First-principles data

Formula  Space group  System  Theory  Remark  Relaxation volume [Å^3]
TiSi2  Fddd, no. 70  O diffusing interstitially, at the highest saddle for diffusion in three dimensions, O next to 3 Si and 1 Ti  r²SCAN  rough, from a coarse k-mesh  9.5